* Rb<sub>2</sub>NaInI<sub>2</sub>Cl<sub>2</sub> [P2/m, no. 10]: HSEsol (remark: doubtful: the cell and its end members may not have kept one structure) Rb<sub>2</sub>NaInI<sub>4</sub>–Rb<sub>2</sub>NaInCl<sub>4</sub> mixing energy (P2/m endmembers as reference) 40.27 meV/atom
* Rb<sub>2</sub>NaInI<sub>3</sub>Cl [Pm, no. 6]: HSE (remark: doubtful: the cell and its end members may not have kept one structure) Rb<sub>2</sub>NaInI<sub>4</sub>–Rb<sub>2</sub>NaInCl<sub>4</sub> mixing energy (P2/m endmembers as reference) 18.09 meV/atom